First-principles data

According to PBEsol on r2SCAN+rVV10 geometries, a short-circuited W(110)/ZrO<sub>2</sub>(100)/W(110) capacitor with a tetragonal (P42/nmc) film (8 cation planes thick, clamped to the polar phase's lattice, pseudocubic indices, fourfold axis in the plane along the polar phase's long axis, bcc W strained to fit the film, abrupt single-domain model) (remark: not checked against measurements) has a magnitude of the normal component of the electric field within the film of 0.4 MV/cm.
At the r2SCAN+rVV10 level, MoF<sub>6</sub> on bare tetragonal rutile TiO<sub>2</sub>(110) (molecularly adsorbed at 0.87 per nm²) (remark: the gap nearly closes, so it's sensitive to the cell and method; at best metastable, as a reacted form is lower in r2SCAN+rVV10) shows a surface preparation energy (distortion to the adsorption geometry) of 0.06 eV, a ΔE<sub>def</sub> of the adsorbate of 0.07 eV, a ΔE<sub>int</sub> of the deformed adsorbate and slab of -0.97 eV and an E<sub>c</sub>^nl contribution to E<sub>ads</sub> of -0.37 eV.
According to DD-PBE0 on HSE06 geometries, vanadium at an interstitial site in diamond cubic silicon (charge +2, spin 3/2, about Td symmetry, nucleus: Si with 4 Si at 2.35 to 2.36 Å, 6.09 Å from the atom with the most spin, mean of 24 alike) has a ∫(ρ↑ − ρ↓) dV over the atom's Voronoi cell of 0.003 electrons.
According to LAK on r2SCAN geometries, an O atom (bonded to 2 Ga and 1 Zn; 2.65 Å from the defect) at an O vacancy (charge 0; the missing O was bonded to 2 In and 1 Ga; nearest metals Ga at 1.2 Å, In at 1.8 Å, In at 2.6 Å, Ga at 3.3 Å and Zn at 3.6 Å) in low-density non-crystalline InGaZnO<sub>4</sub> (mass density 5.53 g/cm³) (remark: such values missed their lab check; a learned potential made the glass) has a ¹⁷O NMR quadrupolar coupling parameter C_Q of 4.86 MHz.
At the r2SCAN+rVV10 level, the reaction O-H* + MoCl5 → O-MoCl4* + HCl at a full inhibitor layer of ethanol (bound by EtOH + OH* → C2H5O* + H2O; 4.7 per nm²), less one molecule per cell, on amorphous Ta<sub>2</sub>O<sub>5</sub> with 4.7 OH/nm² (1.27 nm² surface unit cell) (remark: a surface atom is drawn up, over an unknown barrier; one patch of a glass that a learned potential made; the slab has a lower form) shows a Bader net atomic charge of the reacting H at the saddle point of 0.34 e, a Bader net atomic charge of the reacting Mo at the saddle point of 2.23 e and a Bader net atomic charge of the reacting Cl at the saddle point of -0.32 e.
According to r2SCAN, a free-standing wire, 0.63 nm across and running along [10-10], of molybdenum phosphide [P-6m2] (Mo<sub>6</sub>P<sub>6</sub> per period, 12 atoms in total) (remark: partly reconstructed from the ideal cut) has a N(E<sub>F</sub>) of 0.326 states/(eV atom).
According to optB88-vdW//r2SCAN+rVV10, (2,4-dimethylpentadienyl)(ethylcyclopentadienyl)ruthenium adsorbed on a full inhibitor layer of pyridine (bound by pyridine → C5H4N* + ½ H2; 4.5 per nm²), less one molecule per cell, on bare TiN(100) (1.78 nm² cell) (remark: not checked against measurements; its electronic state is in doubt) has an adsorption energy of the intact molecule, negative when bound of -0.87 eV.
At the r2SCAN+rVV10 level, one He atom in a-Al<sub>2</sub>O<sub>3</sub> (remark: not checked against measurements; a learned potential made the glass) shows a dissolution energy at the most favourable site (referenced to the free gas, negative for binding, 5-cell median) of 0.11 eV and a zero-point-corrected solution energy at the lowest-energy site (gas-phase reference, negative when bound, median over 5 cells) of 0.16 eV.
According to optB88-vdW//rev-vdW-DF2, the surface step Rh(CH<sub>2</sub>CHCH<sub>2</sub>)<sub>2</sub>* + O* → Rh(CH<sub>2</sub>CHCH<sub>2</sub>)(CH<sub>2</sub>CHCH)* + OH* on the (111) face of rhodium (remark: this method puts whole depositions too far uphill) has a reaction energy for separately adsorbed reactants and products of -0.15 eV.
According to LDA on r2SCAN+rVV10 geometries, Ta on the Hf sublattice at the 180° domain boundary on (100) in polar orthorhombic Hf<sub>0.5</sub>Zr<sub>0.5</sub>O<sub>2</sub> (Pca2_1, No. 29) (with the tetragonal pattern reversed and the polar layers in register, cations ordered in planes that alternate along c, charge +1, defect at (0, 0, 0) of the non-polar parent's cell, one defect per 51 Å² of wall, wall moving with oxygen crossing the cation plane) (remark: not checked against measurements; uncorrected for its images' field, which can attract the wall) has an energy barrier for the domain wall to step through the defect in the easier direction of 0.159 eV, an E<sub>b</sub> (wall step through the defect, harder direction) of 0.236 eV, an overall migration barrier of the domain wall past the defect in the easier direction of 0.219 eV and an overall DW propagation barrier across the defect site (harder direction) of 0.236 eV.
According to r2SCAN+rVV10, one H2O molecule in a-HfAl<sub>2</sub>O<sub>5</sub> (static geometry at the minimum-energy site of one simulation cell, centre 0.94 Å from the closest atom of the guest-free glass, closest contact H···O = 1.38 Å) (remark: a learned potential made the glass; bonds of the glass change; for the intact gas, which may also react with the glass; counted from a lower form of the glass) has a molecular Bader charge of -0.01 e, a maximum bond length in the molecule of 1.090 Å, a maximum atomic displacement of the glass of 1.87 Å and an E<sub>strain</sub> (glass) of 1.65 eV.
At the harmonic transition-state theory on r2SCAN+rVV10//rev-vdW-DF2 level, the surface reaction Co(CH<sub>3</sub>N(CH<sub>2</sub>)CH<sub>2</sub>CH<sub>2</sub>N(CH<sub>3</sub>)CH<sub>3</sub>)Cl<sub>2</sub>(ads) → CoCl<sub>2</sub>(ads) + CH<sub>3</sub>N(CH<sub>2</sub>)CH<sub>2</sub>CH<sub>2</sub>N(CH<sub>3</sub>)CH<sub>3</sub>(ads) on CoSi(100), Co/Si-terminated (remark: the same calculation in rev-vdW-DF2 missed its lab check on barriers; the energy of spin polarization is rev-vdW-DF2's; no saddle, as the path falls straight to the products; the slab's lower magnetic state isn't used) shows a log10 k<sub>fwd</sub> (s⁻¹) at 200 °C of 11.9, a log10 k<sub>fwd</sub> (s⁻¹) at 300 °C of 12.1, a log10 k<sub>fwd</sub> (s⁻¹) at 400 °C of 12.3 and a lg(k<sub>rev</sub>/s⁻¹) at 300 °C, site-normalised, unit coverages of 9.3.
According to transition-state theory on HSE06-D3(BJ)//r2SCAN+rVV10, the reaction O-H* + Si2Cl6 → O-SiCl3* + SiHCl3 on methylated a-SiO<sub>2</sub> (SiOCH model) with 2.8 Si-CH<sub>3</sub> and 1.4 OH per nm² (at a gas pressure of 10 Pa, in a 1.45 nm² simulation cell) (remark: r2SCAN+rVV10 missed its lab check on sticking probabilities; one patch of a glass that a learned potential made; the slab may have a lower form; with estimated vibrations) has a common logarithm of the forward reaction rate coefficient (per second, from the adsorbed state) at 250 °C of -3.7.
At the HSE06 on r2SCAN geometries level, an In atom (bonded to 6 O; 3.31 Å from the defect) at an O vacancy holding two H (charge 0; as two H on metals; the missing O was bonded to 4 In; nearest metals In at 2.1 Å, In at 2.2 Å, In at 2.3 Å, In at 2.3 Å and In at 3.4 Å) in amorphous In-Ga-Zn oxide (In:Ga:Zn = 10:1:1) (remark: such values missed their lab check, which had only other elements; a learned potential made the glass; the sign means little, as η is near 1) shows a C_Q(¹¹⁵In) of 137 MHz.
At the PBE0-D3(BJ)//ωB97X-D3(BJ) level, the gas-phase EI fragmentation pathway ZnH<sub>2</sub> + e⁻ → ZnH + H⁺ + 2e⁻ (remark: not checked against measurements) shows a minimum energy thermochemically required for the reaction at 0 K of 16.84 eV.
At the ωB97M-V/SMD//B3LYP-D4 with no outer waters level, the aqueous conversion of [Fe(C2H6O7P2)(OH)(H2O)3] (octahedral, sextet, ligand bound by 2 phosphoryl O, protonated at alcohol O and phosphoryl O ×2) to [Fe(C2H5O7P2)(H2O)4] (octahedral, sextet, ligand bound by 2 phosphoryl O, protonated at alcohol O and phosphoryl O) (balanced by liquid water; ligand, in any protonation state: 1-hydroxyethane-1,1-diphosphonate) (remark: not checked against measurements) shows a standard Gibbs free energy change at 25 °C of 11.1 kJ mol⁻¹.
According to r2SCAN, tetragonal (P42/nmc) ZrO2 with In on 12.5% of the cation sites and compensating vacancies on 3.12% of the O sites (stress-free, one quasi-random Zr28In4O62 cell) (remark: the same calculation in r2SCAN+rVV10 missed its lab check) has an average clamped static dielectric constant of 52.0, a lowest principal clamped static permittivity ε^S of 20.6, a median principal value of the static relative permittivity tensor, constant strain of 56.4 and a highest principal component of the static clamped-strain permittivity of 79.0.
At the PBEsol level, oxygen substituting for nitrogen (O<sub>N</sub>) in theta-tantalum nitride (remark: a doubtful electronic state; not checked against measurements) shows a change in defect formation energy at -1.5% volumetric strain under hydrostatic deformation of 8 meV, a change in defect formation energy at +1.5% volumetric strain under hydrostatic deformation of -10 meV, a change in defect formation energy at -2% biaxial strain in the (001) plane of -45 meV, a change in defect formation energy at +2% biaxial strain in the (001) plane of 17 meV, a change in defect formation energy at -1% strain under uniaxial stress along [100] of -3 meV and a change in defect formation energy at +1% strain under uniaxial stress along [100] of 9 meV.
According to PBEsol ΔSCF on r2SCAN+rVV10 geometries, a C atom (bonded to 3 H and N; C-N 1.45 Å; one of 7 alike) of intact adsorbed Hf(NMe2)4 on bare m-ZrO<sub>2</sub>(-111) surface (adsorption density 0.75 nm⁻²) (remark: not checked against measurements) has a C 1s binding energy shift relative to C bonded to 3 H and one N in gas-phase TDMAH of -0.46 eV.
According to HSE06, aluminum substituting for hafnium (Al<sub>Hf</sub>) in polar orthorhombic hafnium oxide [Pca2<sub>1</sub>] (charge +1, spin 1, about C1 symmetry, nucleus: Al with 6 O at 1.92 to 2.02 Å, part of the defect, 1.96 Å from the atom with the most spin) (remark: a lower, rearranged state exists; the electron may be partly the host's own) has an aluminum-27 nuclear quadrupole coupling eQV_zz/h of 6.35 MHz, an asymmetry parameter η of 0.48, a ∫(ρ↑ − ρ↓) dV over the atom's Voronoi cell of -0.016 electrons, a s contribution to the site's PAW-sphere spin magnetisation of -0.005 electrons, a N<sub>p</sub>↑ − N<sub>p</sub>↓ in the atom's PAW sphere of -0.007 electrons and a N<sub>d</sub>↑ − N<sub>d</sub>↓ in the atom's PAW sphere of -0.003 electrons.
At the ωB97X-D3(BJ) level, gaseous Si(O)HMe⁺ (doublet, cation of: hydrido(methyl)oxosilicon) (remark: the ion is at best metastable) shows a Si-O internuclear distance of 1.613 Å, a central atom–ligand distance d(Si–H) of 1.470 Å, a Si-C internuclear distance of 1.816 Å, a C–Si–H valence angle of 130 °, a C–Si–O valence angle of 119 ° and a H–Si–O valence angle of 111 °.
According to LAK + Landauer transport, the Σ17 (410)[001] symmetric tilt grain boundary in bcc Ta (remark: the same calculation in r2SCAN missed its lab check) has a resistance-area product of 0.677 fΩ m², a mean electron reflectivity of 53.2 % and a G/A (Landauer) of 0.7863 ×10¹⁵ S/m².
At the LAK on r2SCAN geometries level, an In atom (neighbours O at 2.12, 2.14, 2.22, 2.28 and 2.32 Å; nearest metal Zn at 2.93 Å; 2.12 Å from the defect) with the most spin in its sphere at an O vacancy (charge +1; the missing O was bonded to 2 In and 2 Zn; nearest metals Zn at 2.0 Å, In at 2.1 Å, In at 2.3 Å, Zn at 2.5 Å and In at 3.2 Å) in amorphous oxide with a metal composition of In:Ga:Zn = 1:1:2 (remark: not checked against measurements; a learned potential made the glass; the isotropic part lacks core polarization; this form is never the stable one in HSE06) shows an a<sub>iso</sub>(¹¹⁵In) of 1645 MHz, a weakest principal hyperfine coupling to the indium-115 nucleus of 1596 MHz, a principal ¹¹⁵In hyperfine coupling constant of intermediate magnitude of 1598 MHz and a largest-magnitude eigenvalue of the In-115 hyperfine matrix of 1741 MHz.
According to ωB97M-V//ωB97X-D3(BJ), the gas-phase dissociative ionization e⁻ + BF(OH2) → B(OH2) + F⁺ + 2 e⁻ (remark: not checked against measurements; the neutral has a lower form) has a minimum energy thermochemically required for the reaction at 0 K of 25.13 eV.
At the HSE06 level, tantalum at an interstitial site (Ta<sub>i</sub>) in tellurium-I (remark: an unsure finite-size correction; a lower state may be missing; spin-orbit coupling matters here, and is left out; less sure for a partly filled d or f shell; a charge may not be stable; this method missed its lab check) shows a (2+/3+) defect level above the top of the valence band of 0.09 eV and a (2+/3+) defect level below the bottom of the conduction band of 0.64 eV.
According to r2SCAN, C diffusion along the coincidence interface of Rh(111) with Al-terminated α-Al2O3(0001) (3:1 coincidence cell, rotation angle 30°, Al<sub>2</sub>O<sub>3</sub> strained by -2.2% and -2.2%) (remark: this method missed its lab check; an idealized interface; the cell's two interfaces act on each other across the thin layer) has a segregation energy relative to the most stable site in bulk Rh (negative = favourable) of 0.14 eV.
According to ωB97M-V//ωB97X-D3(BJ), the gas-phase reaction NH3 + cyclo[NHSiH2NHSiH2] → NH2SiH2NHSiH2NH2 (second reactant: a molecular model of a silazane ring of two Si; surface modeled: silicon nitride) (remark: not checked against measurements; a structure keeps a stray imaginary mode) has an activation enthalpy at 298 K relative to the separated reactants on the singlet surface of 61.9 kJ mol⁻¹.
According to PBE0-D3(BJ)//ωB97X-D3(BJ), the gas-phase dissociative ionization e⁻ + TaF4(OtBu) → TaF3(OtBu)⁺ + F + 2 e⁻ (remark: not checked against measurements) has a minimum energy thermochemically required for the reaction at 0 K of 12.23 eV.
At the r2SCAN on HSE06 geometries level, O on C's site next to a vacancy of Si in 4H-SiC [P63mc] (4H polytype, charge -1, spin 1/2, on the hexagonal site of C and the quasi-cubic site of Si, about C1 symmetry, nucleus: C with 3 Si at 1.78 to 1.79 Å, 3.37 Å from the atom with the most spin) shows a ∫(ρ↑ − ρ↓) dV over the atom's Voronoi cell of 0.087 electrons.
At the harmonic transition-state theory on r2SCAN+rVV10//rev-vdW-DF2 level, Hf(NH<sub>3</sub>)Cl<sub>4</sub>(ad) → Hf(HCl)(NH<sub>2</sub>)Cl<sub>3</sub>(ad) on HfN(100) (Hf/N-terminated) (remark: the same calculation in rev-vdW-DF2 missed its lab check on barriers; the program warned about an electronic state) shows a log10 k<sub>fwd</sub> (s⁻¹) at 200 °C of -4.5, a log10 k<sub>fwd</sub> (s⁻¹) at 300 °C of -1.6, a log10 k<sub>fwd</sub> (s⁻¹) at 400 °C of 0.5 and a decadic logarithm of the backward rate coefficient in s⁻¹ at 300 °C of 11.4.
At the r2SCAN level, amorphous MoN with one added Rh atom (seeded in the largest open-volume sites and relaxed, site-averaged) (remark: this method missed its lab check; a learned potential made the glass; the glass settled further at some sites; some hops end in hardly any well; single hops understate the barrier to diffusion) shows an activation energy of the lowest-barrier elementary jump of 1.13 eV and a transition-state solution energy for the easiest hop, relative to bulk rhodium of 1.94 eV.
According to optB88-vdW//rev-vdW-DF2, cyclo[CCCHCHCCCHCH]* ⟶ CHCHCCCHCHCC* on IrAl(110) with mixed Al/Ir termination (remark: not checked against measurements) has a reaction energy for separately adsorbed reactants and products of 0.05 eV.